According to r2SCAN, an In atom (bonded to 6 O; 3.04 Å from the defect) at interstitial H (charge +1; as a hydroxyl; nearest metals Zn at 2.3 Å, Ga at 2.4 Å, Zn at 2.8 Å, In at 3.0 Å and Ga at 3.1 Å) in am-InGaZnO4 (remark: such values missed their lab check, which had only other elements; a learned potential made the glass; the structure isn't a minimum in HSE06; includes a lasting rearrangement of the glass) has a quadrupole coupling C_Q of ¹¹⁵In of 99 MHz and a field-gradient asymmetry η of 0.20.